Task: estimate the transition-state theory on rev-vdW-DF2//r2SCAN+rVV10 result for the reaction MoF6 → MoF4* + F* + F* at a full inhibitor layer of pyridine (bound by pyridine → C5H4N* + ½ H2; 4.6 per nm²), less one molecule per cell, on bare molybdenum(110) (at a gas pressure of 10 Pa, in a 1.54 nm² simulation cell) (remark: not checked against measurements; an unconfirmed saddle; the inhibitors move aside, over an unknown barrier; with estimated vibrations).
Answer: log10 of the rate constant of the reverse reaction in s⁻¹ at 400 °C 7.8 and base-10 logarithm of the per-site forward rate in s⁻¹ at 400 °C, assuming no reverse reaction 4.1

Task: estimate the transition-state theory on optB88-vdW//r2SCAN+rVV10 result for the reaction Ru(EtCp)2 → Ru(EtCp)* + EtCp* (Ru(EtCp)2 = bis(ethylcyclopentadienyl)ruthenium) at a full inhibitor layer of aniline (bound by aniline → C6H6N* + H*; 2.7 per nm²), less one molecule per cell, on bare NiSi(010) slab cut from the Pnma cell with b as its shortest edge (at a gas pressure of 10 Pa, in a 1.13 nm² simulation cell) (remark: not checked against measurements; from a constrained structure, not a true saddle; the slab has a lower form; with estimated vibrations).
Answer: log10 of the rate constant of the reverse reaction in s⁻¹ at 250 °C -4.0 and log10 of the reactive sticking coefficient at 250 °C -5.5

Q: What does transition-state theory on rev-vdW-DF2//r2SCAN+rVV10 give for the reaction [C4H9S]* + Si2Cl6 → Cl* + [C4H9S]Si(SiCl3)Cl2 at a full inhibitor layer of butanethiol (bound by BuSH → C4H9S* + ½ H2; 5.6 per nm²), less one molecule per cell, on bare TiN(100) (1.78 nm² cell, gas at 10 Pa) (remark: not checked against measurements; other bonds change too; the reference layer relaxed to a lower form; with estimated vibrations)?
A: The log10 of the rate constant of the reverse reaction in s⁻¹ at 400 °C is 1.4.

Q: What does transition-state theory on optB88-vdW//r2SCAN+rVV10 give for the reaction Hf(MeCp)2Me2 → C14H19Hf* + H* (by C-H scission; Hf(MeCp)2Me2 = dimethylbis(methylcyclopentadienyl)hafnium) on bare C54-TiSi2(001) (1.57 nm² cell, gas at 10 Pa) (remark: r2SCAN+rVV10 missed its lab check on sticking probabilities; other bonds change too; the slab has a lower form)?
A: The log10 of the rate constant of the reverse reaction in s⁻¹ at 250 °C is 12.3.

Q: What does transition-state theory on r2SCAN+rVV10 give for the reaction MoOCl4 → MoOCl3* + Cl* on amorphous InGaZnO4 with 6.9 OH/nm² (at a gas pressure of 10 Pa, in a 1.16 nm² simulation cell) (remark: this method missed its lab check on sticking probabilities; a higher saddle may lie on the way; one patch of a glass that a learned potential made; other bonds change too; the slab has a lower form)?
A: The log10 of the rate constant of the reverse reaction in s⁻¹ at 250 °C is 10.8.

Task: estimate the transition-state theory on rev-vdW-DF2//r2SCAN+rVV10 result for the reaction Ir(acac)3 → C15H20IrO6* + H* (by C-H scission; Ir(acac)3 = tris(acetylacetonato)iridium) on bare ruthenium(0001) (at a gas pressure of 10 Pa, in a 1.57 nm² simulation cell) (remark: this method missed its lab check on sticking probabilities).
Answer: log10 of the rate constant of the reverse reaction in s⁻¹ at 250 °C 5.5 and log10 of the reactive sticking coefficient at 250 °C 0.0

Task: estimate the transition-state theory on r2SCAN+rVV10 result for the reaction [C8H17S]* + MoCl5 → Cl* + [C8H17S]MoCl4 at a full inhibitor layer of 1-octanethiol (bound by OctSH → C8H17S* + ½ H2; 6.1 per nm²) on bare tungsten(110) (at a gas pressure of 10 Pa, in a 1.48 nm² simulation cell) (remark: not checked against measurements; a higher saddle may lie on the way; from a constrained structure, not a true saddle; other bonds change too; the top may be a constrained point on the way into the layer; with estimated vibrations).
Answer: log10 of the rate constant of the reverse reaction in s⁻¹ at 400 °C 4.0

Task: estimate the transition-state theory on rev-vdW-DF2//r2SCAN+rVV10 result for the reaction MoCl5 → MoCl4* + Cl* at a full inhibitor layer of trimethoxy(propyl)silane (bound by Si(nPr)(OMe)3 + H* → SiC5H13O2* + CH4O; 2.5 per nm²) on amorphous HfO2 with 6.7 OH/nm² (at a gas pressure of 10 Pa, in a 1.19 nm² simulation cell) (remark: not checked against measurements; a product has no bond to the surface, and might desorb; a surface atom is drawn up, over an unknown barrier; from a constrained structure, not a true saddle; one patch of a glass that a learned potential made; with estimated vibrations).
Answer: log10 of the rate constant of the reverse reaction in s⁻¹ at 400 °C -10.7

Task: estimate the transition-state theory on optB88-vdW//r2SCAN+rVV10 result for the reaction O-H* + RuO4 → O-RuO3(OH)* on rutile SnO2(110) with 4.7 nm⁻² terminal OH and 4.7 nm⁻² bridging OH (at a gas pressure of 10 Pa, in a 1.29 nm² simulation cell) (remark: r2SCAN+rVV10 missed its lab check on sticking probabilities; includes a surface proton's move; sensitive to the slab's thickness; the product is barely a minimum).
Answer: log10 of the rate constant of the reverse reaction in s⁻¹ at 250 °C 12.6

Q: What does transition-state theory on optB88-vdW//r2SCAN+rVV10 give for the reaction Ru(cymene)(chd·H)* + H2 → Ru(chd·H)(H2)* + cymene (with further changes of bonds) on amorphous SiO2 with 4.1 OH per nm², carrying the product of O-H* + Ru(cymene)(chd) → O-Ru(cymene)(chd·H)* (1.45 nm² cell, gas at 10 Pa) (remark: not checked against measurements; a lower path may exist; one patch of a glass that a learned potential made; other bonds change too; the precursor's own reaction is doubtful; the saddle covers only part of the step; the slab has a lower form; with estimated vibrations)?
A: The log10 of the rate constant of the reverse reaction in s⁻¹ at 250 °C is 8.0.

Q: What does transition-state theory on optB88-vdW//r2SCAN+rVV10 give for the reaction Ru(dmbd)(CO)3 → C9H9O3Ru* + H* (by C-H scission, on the surface's metal atoms; Ru(dmbd)(CO)3 = tricarbonyl(2,3-dimethylbutadiene)ruthenium) on bare TaN(100), cubic phase, distorted (at a gas pressure of 10 Pa, in a 1.54 nm² simulation cell) (remark: r2SCAN+rVV10 missed its lab check on sticking probabilities; a structure isn't fully relaxed; its electronic state is in doubt; other bonds change too; the ideal slab's distortion is peculiar to this cell; with estimated vibrations)?
A: The log10 of the rate constant of the reverse reaction in s⁻¹ at 250 °C is 4.6 and the log10 of the reactive sticking coefficient at 250 °C is 0.0.

Q: What does transition-state theory on rev-vdW-DF2//r2SCAN+rVV10 give for the reaction Hf(NMe2)4 → C8H23HfN4* + H* (by C-H scission; Hf(NMe2)4 = tetrakis(dimethylamido)hafnium) at a full inhibitor layer of butanethiol (bound by BuSH → C4H9S* + ½ H2; 5.9 per nm²), less one molecule per cell, on bare copper(100) (at a gas pressure of 10 Pa, in a 1.01 nm² simulation cell) (remark: not checked against measurements; a higher saddle may lie on the way; a product has no bond to the surface, and might desorb; the reference layer relaxed to a lower form; with estimated vibrations)?
A: The log10 of the rate constant of the reverse reaction in s⁻¹ at 250 °C is -4.6.

Task: estimate the transition-state theory on optB88-vdW//r2SCAN+rVV10 result for the reaction Mo(C6H6)2 → Mo(C6H6)* + C6H6 on amorphous TiO2 with 4.1 OH per nm² (1.46 nm² cell, gas at 10 Pa) (remark: r2SCAN+rVV10 missed its lab check on sticking probabilities; a lower path may exist; a spin crossing wasn't calculated; its electronic state is in doubt; one patch of a glass that a learned potential made; the saddle covers only part of the step; the saddle may be that of another motion).
Answer: log10 of the rate constant of the reverse reaction in s⁻¹ at 250 °C 9.6

Task: estimate the transition-state theory on optB88-vdW//r2SCAN+rVV10 result for the reaction RuCp2 → C10H9Ru* + H* (by C-H scission; RuCp2 = bis(cyclopentadienyl)ruthenium) on bare cobalt(0001) (at a gas pressure of 10 Pa, in a 0.84 nm² simulation cell) (remark: r2SCAN+rVV10 missed its lab check on sticking probabilities; a higher saddle may lie on the way; with estimated vibrations).
Answer: log10 of the rate constant of the reverse reaction in s⁻¹ at 250 °C 5.8 and log10 of the reactive sticking coefficient at 250 °C 0.0

Task: estimate the transition-state theory on rev-vdW-DF2//r2SCAN+rVV10 result for the reaction Ge-H* + RuO4 → Ge-(RuO4·H)* on Si0.5Ge0.5(100) with OH on each dimer's Si and H on its Ge, on alternate sides of the row (at a gas pressure of 10 Pa, in a 1.22 nm² simulation cell) (remark: this method missed its lab check on sticking probabilities; a lower, reacted state exists; its electronic state is in doubt; one random arrangement of the alloy).
Answer: log10 of the rate constant of the reverse reaction in s⁻¹ at 250 °C -5.9 and log10 of the reactive sticking coefficient at 250 °C 0.0

Task: estimate the transition-state theory on rev-vdW-DF2//r2SCAN+rVV10 result for the reaction N-H* + Ru(EtCp)2 → N-Ru(EtCp)* + EtCpH (Ru(EtCp)2 = bis(ethylcyclopentadienyl)ruthenium) on amorphous Si3N4 bearing 4.3 fluorine atoms and 4.3 NH groups per square nanometer (at a gas pressure of 10 Pa, in a 1.16 nm² simulation cell) (remark: this method missed its lab check on sticking probabilities; its edge-sharing tetrahedra may be unusually reactive; one patch of a glass that a learned potential made; the slab has a lower form).
Answer: log10 of the rate constant of the reverse reaction in s⁻¹ at 250 °C 5.0

Task: estimate the transition-state theory on r2SCAN+rVV10 result for the reaction O-H* + MoO2Cl2 → O-MoO2Cl* + HCl at a full inhibitor layer of pyridine (bound by pyridine → C5H4N* + H*; 2.0 per nm²) on amorphous MoO3 with 4.1 × 10¹⁴ OH/cm² (model of Mo native oxide) (at a gas pressure of 10 Pa, in a 1.46 nm² simulation cell) (remark: not checked against measurements; from a constrained structure, not a true saddle; one patch of a glass that a learned potential made; with estimated vibrations).
Answer: log10 of the rate constant of the reverse reaction in s⁻¹ at 400 °C 12.8 and log10 of the reactive sticking coefficient at 400 °C -0.1

Task: estimate the transition-state theory on optB88-vdW//r2SCAN+rVV10 result for the reaction Ru(tmm)(CO)3 → Ru(tmm)(CO)2* + CO* (with further changes of bonds; Ru(tmm)(CO)3 = tricarbonyl(trimethylenemethane)ruthenium) on bare CoSi2(111), ending in a Si-Co-Si trilayer (1.10 nm² cell, gas at 10 Pa) (remark: r2SCAN+rVV10 missed its lab check on sticking probabilities; a higher saddle may lie on the way; a lower path may exist; a lower, reacted state exists; other bonds change too).
Answer: log10 of the rate constant of the reverse reaction in s⁻¹ at 250 °C 3.5

Q: What does transition-state theory on r2SCAN+rVV10 give for the reaction Ru(EtCp)2 → C14H17Ru* + H* (by C-H scission; Ru(EtCp)2 = bis(ethylcyclopentadienyl)ruthenium) at a full inhibitor layer of aniline (bound by aniline → C6H6N* + ½ H2; 4.3 per nm²), less one molecule per cell, on bare NiAl(110) slab (at a gas pressure of 10 Pa, in a 0.92 nm² simulation cell) (remark: not checked against measurements; with estimated vibrations)?
A: The log10 of the rate constant of the reverse reaction in s⁻¹ at 250 °C is 1.2 and the log10 of the reactive sticking coefficient at 250 °C is -14.7.

Q: What does transition-state theory on HSE06-D3(BJ)//r2SCAN+rVV10 give for the reaction Ru(PhEt)(Et-chd) → Ru(PhEt)* + Et-chd (Ru(PhEt)(Et-chd) = (1-ethyl-1,4-cyclohexadiene)(ethylbenzene)ruthenium) on clean, unfunctionalized surface of amorphous Al2O3 (at a gas pressure of 10 Pa, in a 1.11 nm² simulation cell) (remark: r2SCAN+rVV10 missed its lab check on sticking probabilities; a higher saddle may lie on the way; a lower path may exist; crowded by its periodic images; one patch of a glass that a learned potential made; the saddle may be that of another motion)?
A: The log10 of the rate constant of the reverse reaction in s⁻¹ at 250 °C is 4.4 and the log10 of the reactive sticking coefficient at 250 °C is -2.7.

Q: What does transition-state theory on rev-vdW-DF2//r2SCAN+rVV10 give for the reaction Ru(EtCp)2 → C14H17Ru* + H* (by C-H scission; Ru(EtCp)2 = bis(ethylcyclopentadienyl)ruthenium) on bare iridium(111) (at a gas pressure of 10 Pa, in a 1.02 nm² simulation cell) (remark: this method missed its lab check on sticking probabilities; a higher saddle may lie on the way; crowded by its periodic images; with estimated vibrations)?
A: The log10 of the rate constant of the reverse reaction in s⁻¹ at 250 °C is 7.0 and the log10 of the reactive sticking coefficient at 250 °C is 0.0.

Task: estimate the transition-state theory on r2SCAN+rVV10 result for the reaction [C6H6N]* + MoCl5 → Cl* + [C6H6N]MoCl4 at a full inhibitor layer of aniline (bound by aniline + OH* → C6H6N* + H2O; 4.9 per nm²), less one molecule per cell, on hydroxylated w-ZnO(0001) with 5.6 bridging OH nm⁻² (at a gas pressure of 10 Pa, in a 1.44 nm² simulation cell) (remark: not checked against measurements; from a constrained structure, not a true saddle; in the adsorbed product the ligand only bridges to the surface; its electronic state is in doubt; other bonds change too; the polar slab has an unscreened field; the reference layer relaxed to a lower form; with estimated vibrations).
Answer: log10 of the rate constant of the reverse reaction in s⁻¹ at 400 °C -2.9

Q: What does transition-state theory on optB88-vdW//r2SCAN+rVV10 give for the reaction Ru(chd)(CO)3 → Ru(chd)(CO)2* + CO* (Ru(chd)(CO)3 = tricarbonyl(1,3-cyclohexadiene)ruthenium) on bare platinum(111) (at a gas pressure of 10 Pa, in a 1.07 nm² simulation cell) (remark: r2SCAN+rVV10 missed its lab check on sticking probabilities; a higher saddle may lie on the way; an unconfirmed saddle; from a constrained structure, not a true saddle; its electronic state is in doubt)?
A: The log10 of the rate constant of the reverse reaction in s⁻¹ at 250 °C is 1.3.